Calculated properties

HSE06 gives KNa₂O₄V(100) (#121) (d_slab = 11.5 Å) an ionization potential of 7.05 eV. rMGGAC gives CrHf₄N₃ (#194) an electronic DOS in a window of about ±0.4 eV centered on the Fermi energy of 0.376 states/eV per atom, a spin polarization around the Fermi energy of 24.84 % and a highest spin moment of any atom of 3.121 μB. PBEsol gives Bi₄La₈SbTe₃ (#166) an electronic DOS in a window of about ±0.4 eV centered on the Fermi energy of 0.433 states/eV per atom. r2SCAN+D3(BJ) predicts that a sheet of VSe2 (R3m) (2 layers) has a net magnetization of 0.33 μ_B/atom. vdW-DF gives Ba₂F₆Pb(001) (#71) (d_slab = 19.2 Å) an ionization potential of 5.16 eV. r2SCAN predicts that CGa₃N₂PSi (#6) has an E_form of -0.33 eV atom⁻¹. HSE06 gives C₂N₄Si (#224) a volume of 20.9 Å³ per atom. DSH gives substitutional strontium on the yttrium site in CaO₄Y₂ (#63) (1/8 substitution) (remark: doubtful) a calculated largest spacing between adjacent energy levels near the Fermi level of 3.112 eV. r2SCAN predicts that AuCuGa₂O₄(112̄0) (#187) (d_slab = 7.5 Å) has an avg. NN distance rNN of 1.901 Å, a film thickness t from the outermost nuclear positions of 6.072 Å and a shortest interatomic distance of 1.831 Å. PBEsol predicts that BiIn₂SbZr₁₂ (#202) has an E_form of -0.33 eV atom⁻¹. MGGAC predicts that AgO₂Tl(112̄0) (#166) (d_slab = 3.4 Å) has an ionization potential of 5.63 eV. HSE06 predicts that Mo₄NbTa₂Ti(112̄0) (#166) (d_slab = 6.8 Å) has a calculated energy gap of 0.00 eV.